Simulation summary

The etch step (*O)3Si(CH3) + H(g) → (*O)3Si(CH2•) + H2(g) (H• taking H) on SiO2(101) surface in the α-cristobalite phase with a silanol number of 4.9 OH/nm² (single silanols) (simulation cell of 1.63 nm²) was studied in transition-state theory on HSE06-D3(BJ)//r2SCAN+rVV10 with a CCSD(T) cluster correction (remark: this method missed its lab check on barriers; semilocal DFT tends to lower or remove radicals' barriers), where its log₁₀ of the barrier-crossing rate (s⁻¹ per free site) from the gas phase at 25 °C and 1 Torr equals -1.6, its log₁₀ of the barrier-crossing rate (s⁻¹ per free site) from the gas phase at 250 °C and 1 Torr equals 1.4 and its log₁₀ of the barrier-crossing rate (s⁻¹ per free site) from the gas phase at 600 °C and 1 Torr equals 3.0.
Within transition-state theory on HSE06-D3(BJ)//r2SCAN+rVV10, the reaction Ge2H6(g) + H* → GeH3* + GeH4(g) (exchange with a surface group; the molecule's Ge atom gives one of its own H atoms to the leaving group, and takes the surface's) at a surface Si atom on hydrogen-passivated silicon (001) surface with 2×1 periodicity (A = 2.36 nm² per surface cell) (remark: not checked against measurements; a lower path may exist) is found to have a log10 r (r in s⁻¹ per free site), from the gas phase at 1 Torr and 400 °C of -7.7, a log10 r (r in s⁻¹ per free site), from the gas phase at 1 Torr and 600 °C of -5.2, a log10 r (r in s⁻¹ per free site), from the gas phase at 1 Torr and 800 °C of -3.6, a log10 r (r in s⁻¹ per free site), from the gas phase at 1 Torr and 1000 °C of -2.5, a log10 of the surface reaction rate constant in s⁻¹, starting from the adsorbed state, at 400 °C of -0.4 and a log10 of the surface reaction rate constant in s⁻¹, starting from the adsorbed state, at 600 °C of 2.8.
Within transition-state theory on ωB97M-V//r2SCAN+rVV10, the reaction Si2H6(g) + H* → SiH3* + SiH4(g) (exchange with a surface group; the molecule's Si atom gives one of its own H atoms to the leaving group, and takes the surface's) at a surface Ge atom next to Si on hydrogen-passivated silicon (001) surface with 2×1 periodicity (A = 2.36 nm² per surface cell) (remark: not checked against measurements; a higher saddle may lie on the way) is found to have a log10 r (r in s⁻¹ per free site), from the gas phase at 1 Torr and 400 °C of -8.5, a log10 r (r in s⁻¹ per free site), from the gas phase at 1 Torr and 600 °C of -5.8, a log10 r (r in s⁻¹ per free site), from the gas phase at 1 Torr and 800 °C of -4.1, a log10 r (r in s⁻¹ per free site), from the gas phase at 1 Torr and 1000 °C of -2.9, a log10 of the surface reaction rate constant in s⁻¹, starting from the adsorbed state, at 400 °C of -1.3 and a log10 of the surface reaction rate constant in s⁻¹, starting from the adsorbed state, at 600 °C of 2.0.